First-principles data

NbRuNiAl (space group I-4m2), at 6 GPa | rSCAN | density of electronic states g(E) within roughly 0.2 eV on either side of the Fermi level 0.577 states/eV per atom | mean carrier speed at the Fermi energy 2.467 10⁵ m/s